| crystal | space group | case | theory | remark | result |
|---|---|---|---|---|---|
| zinc-blende SiGe | - | (H_{i} + Sn_{Ge}) complex, an ordered alloy, charge -1, atom: Si with 1 H at 1.60 Å, 3 Ge at 2.38 Å and 1 Sn at 2.72 Å, 1.6 Å from the defect | r2SCAN ΔSCF | such values missed their lab check; one k-point can split like atoms by about 0.3 eV; the frozen core may make Si's shifts 10 to 20% too large | initial-state part of the Si 2p shift (relative to the perfect crystal) -0.59 eV; final-state (screening) part of the Si 2p shift (relative to the perfect crystal) 0.07 eV |
| SiO2 on the {0001} faces of 4H-SiC (structural model 3) | - | Si atom (bonded to 3 O at 1.67 to 1.78 Å and 2 C at 1.95 to 2.09 Å; bonded to the added C; 1.2 Å into the amorphous SiO2 from the interface at the C face (000-1) of 4H-SiC) at interstitial C (charge -1; spin moment 1 μB; 0.4 Å into the amorphous SiO2 from the interface at the C face (000-1) of 4H-SiC) in a stack | PBEsol ΔSCF on HSE06 geometries | atoms' shifts narrowly missed their lab check; one small model of the interface; a lower structure may be missing; the frozen core made Si's shifts 12% too large in test molecules; includes this model's interface dipole; not converged with the cell's size | initial-state part of the Si 2p shift (relative to the mean line inside the 4H-SiC without the defect) 0.10 eV |
| silicon | - | (Pt_{Si} + In_{Si}) complex, charge +1, atom: Si with 1 Pt at 2.34 Å and 3 Si at 2.36 to 2.37 Å, 2.3 Å from the defect | r2SCAN ΔSCF | such values missed their lab check; one k-point can split like atoms by about 0.3 eV; the frozen core may make Si's shifts 10 to 20% too large | initial-state part of the Si 2p shift (relative to the perfect crystal) 0.64 eV |
| 4H-silicon carbide | P6_3mc | (Cl_{C} + C_{Si}) complex, 4H polytype, charge +1, on the C site with 4 Si at 1.88 to 1.90 Å and the Si site with 4 C at 1.88 to 1.89 Å, atom: Si with 3 C at 1.82 Å and 1 Cl at 2.24 Å, 2.2 Å from the defect | r2SCAN ΔSCF | such values missed their lab check; the frozen core may make Si's shifts 10 to 20% too large | initial-state part of the Si 2p shift (relative to the same site in the perfect crystal) 1.30 eV |